We ran HISS on Br₃CsMn in P6₃/mmc (under biaxial strain of -2% in the (0001) plane) (remark: not the ground state) and found that its electron effective mass is 0.96 mₑ. When As₃BiY₄ in Cmmm is calculated with MS-PBEl (remark: doubtful: it includes the strain energy of another functional's geometry), the enthalpy of formation is -1.44 eV atom⁻¹. When Al₇Co₂NiRu₄ in C2/m is calculated with HSE06, the density of states N(E) averaged over approximately E_F ± 0.4 eV is 0.215 states/eV per atom. When As₂CuSrZn in F222 (chemically ordered, F222) is calculated with PET-OMAD-S (machine-learned potential), the atomic volume is 19.7 Å³ per atom. When CoCuTa₂ in I4/mmm is calculated with HSE12, the calculated electronic band gap is 0.00 eV. We ran PBEsol on AsCo₄P₃Se₄ in Cm and found that its enthalpy of formation is -0.51 eV atom⁻¹. We ran r2SCAN on Mg₂PbTe₄Zn in Pm and found that its onset of the high-absorption region (α ≥ 10/μm) is 2.228 eV, its reflectivity at 589 nm is 30.86 %, its refractive index at 589 nm is 3.462, its absorption index k at 589 nm is 0.343, its refractive index at 193 nm is 1.520 and its absorption index k at 193 nm is 2.176. When Ag₂K₂Se₄Ti in C222 is calculated with PBEsol, the enthalpy of formation is -0.90 eV atom⁻¹. When CO2 in P42/mnm is calculated with LAK, the onset of the high-absorption region (α ≥ 10/μm) is 8.799 eV, the reflectivity at 589 nm is 3.964 %, the refractive index at 589 nm is 1.497, the absorption index k at 589 nm is 0.000, the refractive index at 193 nm is 1.688 and the absorption index k at 193 nm is 0.000. In experiments on CO2 (cubic), the refractive index is 1.4 (at 589 nm, solid CO2). We ran r2SCAN on InMg₅Pd in P4/mmm and found that its density of states N(E) averaged over approximately E_F ± 0.2 eV is 0.328 states/eV per atom. We ran r2SCAN on Fe₃Ni in R-3m and found that its bulk modulus is 187 GPa. When AgMn₂SbTe₄ in I-42m is calculated with HSE06 (remark: not the ground state), the atomic volume is 34.9 Å³ per atom.